DFT results

formula & symmetry & system & theory & remark & result \\
\hline
surface reaction Al(N(CH₃)₂)2(ads) + RuCl₂(CO)₃(ads) → Al(N(CH₃)₂)2Cl(ads) + RuCl(CO)₃(ads) on Al-terminated RuAl(100) & - & - & rev-vdW-DF2 & this method puts whole depositions too far uphill & reaction energy at infinite separation of the adsorbed species -1.32 eV \\
hydrogenated amorphous carbon (a-C:H, 36 at.% H, C$_{96}$H$_{54}$ cell) & - & reaction C=C + H2O → C(OH)-CH of one molecule with one C=C bond, at one 1.37 Å bond picked for a low product, with the attacked C bonded to 1 H and 2 C, and the double bond's other C to 3 C at angles of 108° and 127° to the bond & r2SCAN+rVV10 & barely checked against measurements; the glass is a bond-switching model; probably about 0.2 eV too low, to judge by coupled cluster on molecules & TS energy (relative to the isolated molecule and bare glass) 2.30 eV; ΔE‡ relative to the molecule's lowest minimum beside the bond 2.70 eV \\
the gas-phase reaction CFCOH → CHF + CO & - & - & ωB97M-V//PBE0-D3(BJ) & not checked against measurements & enthalpy of reaction at 298 K 43.7 kJ/mol \\
Mo(CH3NCH2)(N(CH3)2) adsorbed on Mo/N-terminated β-Mo2N(001) & - & - & rev-vdW-DF2 & - & d_C–H of the adsorbed species 1.15 angstrom \\
As$_{2}$Se$_{3}$ & C2/m, #12 & Zr replacing As (ZrAs), Wyckoff position 4i, 6-fold coordinated by Se, average bond length 2.68 Å & HSE06 & less sure for a partly filled d or f shell; this method missed its lab check & (+/-) defect level above the top of the valence band 0.82 eV; (+/-) defect level below the bottom of the conduction band 0.20 eV \\
EtCOOH adsorbed on hydroxylated monoclinic HfO2(-111), with 2.3 terminal OH and 2.3 bridging OH per nm² & - & coverage 0.76 per nm², intact & r2SCAN+rVV10 & at best metastable, as a reacted form is lower in r2SCAN+rVV10 & shortest O_ads–Hf_surf bond distance 2.19 angstrom; shortest hydrogen bond (O-H···O), adsorbate H to acceptor 1.36 angstrom; largest O-H bond length change, adsorbed minus free molecule 0.122 angstrom; largest C-O bond length change, adsorbed minus free molecule -0.074 angstrom; largest C-C bond length change, adsorbed minus free molecule 0.015 angstrom \\
InGaZnO$_{4}$ & P2/m, #10 & N replacing O (NO), cation-ordered structure, O site coordinated by 2 Ga + 2 Zn (mean distance 2.03 Å), total magnetic moment 1 μB for q = 0 and 0 μB for q = -1 & r2SCAN & - & mass-weighted lattice relaxation ΔQ between the 0 and -1 charge states 3.06 amu^½ Å; largest shift in atomic position between the relaxed 0 and -1 charge states 0.18 angstrom \\
hcp Ru (10$\bar{1}$2)[1$\bar{2}$10] symmetric tilt grain boundary containing Al & - & Ru substitutional site, 1.3 Å off the boundary plane, 1 solute/0.69 nm² & r2SCAN & this method missed its lab check & solute binding energy relative to a substitutional site in bulk Ru, negative if bound -0.25 eV \\
fluorinated rutile GeO2(110), with 5.6 terminal F and 5.6 bridging F per nm² & - & band of the Ge-F stretch of F bonded to Ge (6 modes per cell), 1.1 nm² cell & rev-vdW-DF2 & - & average length of the stretching bonds 1.737 angstrom \\
amorphous In-Ga-Zn-O (In:Ga:Zn = 1:1:4) & - & O atom (neighbours Ga at 1.85 Å (which has 4 O), Zn at 1.90 Å (4 O), Zn at 1.97 Å (4 O)), quenched structure 2, no defects, broadening of 1 eV, energy axis shifted so the ZnO peak matches experiment & r2SCAN with a full core hole & such values missed their lab check; a learned potential made the glass & X-ray absorption onset E$_{onset}$ at the O K edge (0.25 Mb criterion) 532.26 eV; centre of gravity of the oxygen K-edge X-ray absorption spectrum over 528–548 eV 538.50 eV; O K-edge XAS peak position (1st of 2 peaks) 534.3 eV; energy of the 2nd of 2 peaks in the O K-edge XANES 543.4 eV \\
Gd-doped tetragonal (P42/nmc) Hf$_{0.5}$Zr$_{0.5}$O$_{2}$ with Gd on 6.25% of cation sites and compensating vacancies on 1.56% of O sites & - & cell and ions relaxed to zero stress, single Hf$_{15}$Zr$_{15}$Gd$_{2}$O$_{63}$ SQS cell & HSE06 on r2SCAN+rVV10 geometries & not checked against measurements; 4f levels left out & calculated electronic band gap (counting any defect levels) 5.8 eV \\
amorphous In-Zn mixed oxide with a molar In-to-Zn ratio of 1:1 & - & O atom (bonded to 4 Zn; 2.47 Å from the defect) at interstitial H (charge -1; as H on metal; nearest metals In at 1.8 Å, Zn at 2.3 Å, Zn at 2.7 Å, Zn at 2.9 Å and Zn at 3.0 Å) & r2SCAN & not checked against measurements; a learned potential made the glass; usually not the lowest form at this charge; includes a lasting rearrangement of the glass; without the cell's charged background, about 0.2 eV higher per unit of positive charge; with the core hole its sign may differ & O 1s XPS binding energy shift (initial-state approximation) referenced to the mean of all O sites in the defect-free film -0.15 eV; initial-state O 1s core-level binding energy shift relative to the same atom in the defect-free structure -0.16 eV \\